Simulation summary

Calculations on S_O-Si_Hf in monoclinic HfO2 (space group #14) (charge +1, spin 1/2, on the O site with 4 Hf at a mean 2.20 Å, about C1 symmetry, nucleus: S with 1 Si at 2.18 Å, 1 O at 2.35 Å and 3 Hf at 2.57 to 2.76 Å, part of the defect and with the most spin) with r2SCAN on HSE06 geometries (remark: this charge is never the stable one; the isotropic part lacks core polarization) yield an A_iso(³³S) of 52.8 MHz and a ³³S anisotropic hf interaction constant b (A_parallel = a_iso + 2b) of 49.7 MHz. With PBEsol on HSE06 geometries, we obtain for a S-for-C substitution adjacent to a vanadium-for-Si substitution in 4H-SiC (4H polytype, charge 0, spin 3/2, on the quasi-cubic site of C and the quasi-cubic site of Si, about Cs symmetry, nucleus: S with 3 Si at 2.17 Å and 1 V at 2.30 Å, part of the defect, 2.3 Å from the atom with the most spin) (remark: the isotropic part lacks core polarization) an A_iso(³³S) of -7.12 MHz and a ³³S anisotropic hf interaction constant b (A_parallel = a_iso + 2b) of -0.26 MHz.